Formula	Symmetry	Theory	Remark	c-axis lattice parameter [angstrom]
Al3 As6 Ga2 In1	P3m1	PBEsol	doubtful	20.02